Calculated properties

We ran r2SCAN+rVV10 on SiMe3Cl adsorbed on fluorinated wurtzite ZnO(0001), with 5.6 bridging F per nm² (coverage 0.92 per nm², reacted: split into SiC3H9F (with F from the surface, unbound) and Cl (on Zn), 1 Si-Cl bond opened) (remark: not checked against measurements; the slab has an unscreened polarization field; other products may be lower) and found that its reactive adsorption energy from the gas (negative if exothermic) is -1.98 eV.